Calculated properties

| crystal | symmetry | system | method | κL along c at 300 K (HSE06, phonon BTE) [W/m-K] |
|---|---|---|---|---|
| orthorhombic OsSbS | Fdd2 | temperature: 300 | HSE06 | 32.14 |